Simulation summary

At the r²SCAN level, orthorhombic LaYRh$_2$ in Amm2, no. 38 shows a nearest-neighbour spacing d(Rh–Rh) of 2.82 Å, a shortest Y–Rh distance of 2.91 Å and a shortest La–Rh distance of 2.92 Å.

According to r2SCAN+rVV10, monoclinic Cs$_2$UAs$_2$S$_6$ in C2/m, no. 12 has a shortest As–S distance of 2.24 Å, a shortest U–S distance of 2.40 Å and a shortest Cs–S distance of 3.50 Å.

According to r²SCAN, tetragonal Sc$_2$Ru$_2$Ga in P4/mbm, no. 127 has a shortest Ru–Ga distance of 2.53 Å and a shortest Sc–Ru distance of 2.64 Å.

At the r²SCAN level, Ac2GeF8 in C2 shows a shortest Ge–F distance of 1.93 Å and a shortest Ac–F distance of 2.45 Å.